First-principles data

With HSE06, as a correction to r2SCAN+rVV10, we obtain for CuSr2F6 (100) [Cmce, no. 64] a HSE06-calculated ionization energy (IE) of 9.45 eV and an EA (HSE06, most stable surface) of 3.90 eV.
With HSE06, as a correction to r2SCAN+rVV10, we obtain for VCdCuO4 (010) [Cmcm, no. 63] a HSE06-calculated ionization energy (IE) of 6.38 eV and an EA (HSE06, most stable surface) of 4.07 eV.
Calculations on the (0001) facet of tetradymite (Bi14Te13S8) with HSE06, as a correction to r2SCAN+rVV10 yield a HSE06-calculated ionization energy (IE) of 5.09 eV and an EA (HSE06, most stable surface) of 4.50 eV.
With HSE06, as a correction to r2SCAN+rVV10, we obtain for matlockite-type PbBrF (001) a HSE06-calculated ionization energy (IE) of 7.57 eV and an EA (HSE06, most stable surface) of 4.03 eV.
Calculations on the (010) surface of CuAlTeS [Cc] with HSE06, as a correction to r2SCAN+rVV10 yield a HSE06-calculated ionization energy (IE) of 5.92 eV and an EA (HSE06, most stable surface) of 3.41 eV.
With HSE06, as a correction to r2SCAN+rVV10, we obtain for ilmenite BiNaO3 (0001) (atoms: as cut) a HSE06-calculated ionization energy (IE) of 5.90 eV and an E_vac − EC (HSE06) of 3.21 eV.
With HSE06, as a correction to r2SCAN+rVV10, we obtain for CuTbPbSe3 (001) [Pnma, no. 62] (remark: 4f levels left out) a HSE06-calculated ionization energy (IE) of 4.72 eV and an EA (HSE06, most stable surface) of 2.63 eV.
With HSE06, as a correction to r2SCAN+U+rVV10, we obtain for wolframite WNiO4 (010) a HSE06-calculated ionization energy (IE) of 7.53 eV and an EA (HSE06, most stable surface) of 3.57 eV.
With HSE06, with the vacuum from r2SCAN+rVV10, we obtain for CsCdNO3Cl2 (11-20) [P63/mmc, no. 194] a HSE06-calculated ionization energy (IE) of 8.04 eV and an EA (HSE06, most stable surface) of 2.84 eV.
Calculations on the (001) surface of GeAsSe [Pnna] with HSE06, as a correction to r2SCAN+rVV10 yield a HSE06-calculated ionization energy (IE) of 5.89 eV and an EA (HSE06, most stable surface) of 3.91 eV.
With HSE06, as a correction to r2SCAN+rVV10, we obtain for AlCdSbTe (010) [Pmn21, no. 31] a HSE06-calculated ionization energy (IE) of 5.14 eV and an EA (HSE06, most stable surface) of 3.09 eV.
Calculations on BiK3Te3 (110) [P213, no. 198] with HSE06, as a correction to r2SCAN+rVV10 yield a HSE06-calculated ionization energy (IE) of 5.33 eV and an EA (HSE06, most stable surface) of 3.19 eV.
Calculations on the (110) surface of MgCd3Se4 [P-43m] with HSE06, as a correction to r2SCAN+rVV10 yield a HSE06-calculated ionization energy (IE) of 6.47 eV and an EA (HSE06, most stable surface) of 4.35 eV.
Calculations on V3ScO9 (10-1) [C2/c, no. 15] with HSE06, as a correction to r2SCAN+rVV10 (remark: a learned potential puts a cut that couldn't be used 0.11 J/m² lower) yield a HSE06-calculated ionization energy (IE) of 10.29 eV and an EA (HSE06, most stable surface) of 6.18 eV.
Calculations on chalcopyrite GaCuS2 (110) with HSE06, as a correction to r2SCAN+rVV10 yield a HSE06-calculated ionization energy (IE) of 6.02 eV and an EA (HSE06, most stable surface) of 3.69 eV.
Calculations on the (100) surface of CaNb2O6 [Pm-3] with HSE06, as a correction to r2SCAN+rVV10 (remark: about 0.8 eV more on a face of like energy; a learned potential puts a cut that couldn't be used 0.11 J/m² lower; the crystal distorts in a learned potential) yield a HSE06-calculated ionization energy (IE) of 7.65 eV and an E_vac − EC (HSE06) of 4.39 eV.
With HSE06, as a correction to r2SCAN+rVV10, we obtain for Sn2O3 (100) [P21/c, no. 14] a HSE06-calculated ionization energy (IE) of 5.65 eV and an EA (HSE06, most stable surface) of 3.16 eV.
With HSE06, as a correction to r2SCAN+rVV10, we obtain for Mg2CaAs2 (10-11) [P-3m1, no. 164] a HSE06-calculated ionization energy (IE) of 3.86 eV and an EA (HSE06, most stable surface) of 2.05 eV.
With HSE06, as a correction to r2SCAN+rVV10, we obtain for Sm2O2Te (001) [I4/mmm, no. 139] (remark: about 1.8 eV less on a face of like energy; 4f levels left out) a HSE06-calculated ionization energy (IE) of 6.49 eV and an EA (HSE06, most stable surface) of 4.34 eV.
Calculations on GaLiSe2 (010) [Pna21, no. 33] (atoms: as cut, against: ZnSe) with HSE06, as a correction to r2SCAN yield a HSE06-calculated ionization energy (IE) of 6.06 eV and an E_vac − EC (HSE06) of 2.85 eV.
Calculations on RuMgO4 (010) [P2/c, no. 13] with HSE06, as a correction to r2SCAN+rVV10 yield a HSE06-calculated ionization energy (IE) of 7.14 eV and an EA (HSE06, most stable surface) of 5.74 eV.
Calculations on CdTbCsTe3 (010) [Cmcm, no. 63] with HSE06, as a correction to r2SCAN+rVV10 (remark: 4f levels left out) yield a HSE06-calculated ionization energy (IE) of 3.08 eV and an E_vac − EC (HSE06) of 0.90 eV.
With HSE06, as a correction to r2SCAN+rVV10, we obtain for NbTlF6 (01-12) [R-3, no. 148] a HSE06-calculated ionization energy (IE) of 9.04 eV and an EA (HSE06, most stable surface) of 3.77 eV.
Calculations on Ta2Sb4O11 (010) [P-1, no. 2] with HSE06, as a correction to r2SCAN (remark: about 0.5 eV more on a face of like energy) yield a HSE06-calculated ionization energy (IE) of 6.50 eV and an E_vac − EC (HSE06) of 2.64 eV.
Calculations on GaSc3O6 (21-34) [R-3, no. 148] with HSE06, as a correction to r2SCAN yield a HSE06-calculated ionization energy (IE) of 7.08 eV and an E_vac − EC (HSE06) of 0.82 eV.
With HSE06, as a correction to r2SCAN+rVV10, we obtain for NbLi2OF5 (010) [Cm, no. 8] a HSE06-calculated ionization energy (IE) of 8.97 eV and an E_vac − EC (HSE06) of 2.87 eV.
With HSE06, as a correction to r2SCAN+rVV10, we obtain for Cs2ZrB2O6 (0001) [R-3m, no. 166] a HSE06-calculated ionization energy (IE) of 3.99 eV and an E_vac − EC (HSE06) of -1.20 eV.
With HSE06, as a correction to r2SCAN+rVV10, we obtain for HgTmCsS3 (010) [Cmcm, no. 63] (remark: 4f levels left out) a HSE06-calculated ionization energy (IE) of 3.61 eV and an EA (HSE06, most stable surface) of 0.55 eV.
Calculations on CuSr2TeO6 (001) [I4/m, no. 87] (against: InP) with HSE06, as a correction to r2SCAN+rVV10 yield a HSE06-calculated ionization energy (IE) of 4.59 eV and an E_vac − EC (HSE06) of 1.47 eV.
Calculations on BiSbTe3 (0001) [R3m, no. 160] with HSE06, as a correction to r2SCAN+rVV10 yield a HSE06-calculated ionization energy (IE) of 4.56 eV and an EA (HSE06, most stable surface) of 4.15 eV.
With HSE06, as a correction to r2SCAN+rVV10, we obtain for the (001) surface of Hf2ZrN4 [Cmcm] (remark: about 1.1 eV less on a face of like energy) a HSE06-calculated ionization energy (IE) of 5.48 eV and an E_vac − EC (HSE06) of 4.78 eV.
With HSE06, as a correction to r2SCAN+rVV10, we obtain for Hg2MgTe3 (010) [Cc, no. 9] a HSE06-calculated ionization energy (IE) of 5.65 eV and an E_vac − EC (HSE06) of 4.59 eV.